amorphous InGaZnO4 (cooled at 270 K/ps), Ga atom (bonded to 4 O and 1 H; to 4 O without the defect; 2.03 Å from the defect) at interstitial H (charge -1; as H on metal; nearest metals Ga at 1.6 Å, Ga at 2.0 Å, In at 2.6 Å, Zn at 3.5 Å and Zn at 3.5 Å) by LAK on r2SCAN geometries (remark: such values missed their lab check; a learned potential made the glass; usually not the lowest form at this charge) => ⁷¹Ga quadrupole coupling constant (C_Q) -34.1 MHz
In-Ga-Zn oxide (amorphous, 2:1:2 metal atomic ratio), Ga atom (with a share of the trapped electrons; neighbours O at 1.85, 1.90 and 1.94 Å; nearest metal Ga at 2.54 Å; 1.61 Å from the defect) at an O vacancy (charge 0; the missing O was bonded to 1 In and 2 Ga; nearest metals Ga at 1.6 Å, Ga at 1.6 Å, In at 2.7 Å, Ga at 3.2 Å and Zn at 3.3 Å) by LAK on r2SCAN geometries (remark: such values missed their lab check; a learned potential made the glass) => ⁷¹Ga quadrupole coupling constant (C_Q) -21.7 MHz, η (EFG) 0.61
amorphous In-Ga-Zn oxide (In:Ga:Zn = 2:1:1), Ga atom (bonded to 5 O; 3.89 Å from the defect) at an O vacancy holding two H (charge 0; as two H on metals; the missing O was bonded to 3 In and 1 Zn; nearest metals In at 2.0 Å, In at 2.2 Å, In at 2.3 Å, Zn at 3.1 Å and Ga at 3.6 Å) by HSE06 on r2SCAN geometries (remark: such values missed their lab check; a learned potential made the glass) => ⁷¹Ga quadrupole coupling constant (C_Q) 19.0 MHz
In-Ga-Zn oxide (amorphous, 1:3:2 metal atomic ratio), Ga atom (bonded to 5 O; 3.13 Å from the defect) at interstitial H (charge -1; as a hydroxyl; nearest metals Zn at 2.4 Å, Zn at 2.5 Å, Zn at 2.8 Å, In at 2.9 Å and Ga at 2.9 Å) by DFT-r2SCAN (remark: such values missed their lab check; a learned potential made the glass; metals trap two of the electrons, and in HSE06 such forms are almost never as stable as charge +1; the sign means little, as η is near 1) => ⁷¹Ga quadrupole coupling constant (C_Q) -14.6 MHz, η (EFG) 0.99
Ga<sub>2</sub>O<sub>3</sub> in the amorphous phase, Ga atom (bonded to 4 O at 1.80 to 1.89 Å) (the lower in coupling of 2 such), defect-free, quenched sample 3 by DFT-r2SCAN (remark: such values missed their lab check; a learned potential made the glass) => ⁷¹Ga quadrupole coupling constant (C_Q) -18.9 MHz, η (EFG) 0.89
amorphous In-Ga-Zn oxide (In:Ga:Zn = 3:1:1), Ga atom (bonded to 5 O; 3.38 Å from the defect) at interstitial H (charge -1; as a hydroxyl; nearest metals Ga at 2.5 Å, In at 2.7 Å, In at 3.0 Å, In at 3.0 Å and In at 3.3 Å) by HSE06 on r2SCAN geometries (remark: such values missed their lab check; a learned potential made the glass; it may ionize in a larger cell; metals trap two of the electrons, and in HSE06 such forms are almost never as stable as charge +1; includes a lasting rearrangement of the glass) => ⁷¹Ga quadrupole coupling constant (C_Q) -11.8 MHz
amorphous In-Ga-Zn oxide (In:Ga:Zn = 5:1:6), Ga atom (bonded to 5 O; 3.81 Å from the defect) at interstitial H (charge -1; as a hydroxyl; nearest metals Zn at 2.4 Å, Zn at 2.5 Å, In at 2.7 Å, Zn at 2.9 Å and Zn at 3.3 Å) by HSE06 on r2SCAN geometries (remark: such values missed their lab check; a learned potential made the glass; it may ionize in a larger cell; metals trap two of the electrons, and in HSE06 such forms are almost never as stable as charge +1) => ⁷¹Ga quadrupole coupling constant (C_Q) -22.1 MHz
In-Ga-Zn oxide (amorphous, 3:2:1 metal atomic ratio), Ga atom (bonded to 4 O; to 5 O without the defect; 2.32 Å from the defect) at an O vacancy (charge +2; the missing O was bonded to 2 In and 1 Ga; nearest metals In at 2.2 Å, Ga at 2.3 Å, In at 2.6 Å, In at 3.0 Å and Ga at 3.4 Å) by HSE06 on r2SCAN geometries (remark: such values missed their lab check; a learned potential made the glass) => ⁷¹Ga quadrupole coupling constant (C_Q) -12.8 MHz